DFT results

- alpha-quartz SiO2, carbon replacing oxygen, charge -2, C1 symmetry, local vibrational mode: the only one, in a phonon gap: r2SCAN meta-GGA (remark: its lab check passed, but had no case like this) wave number within the harmonic approximation 1013 cm⁻¹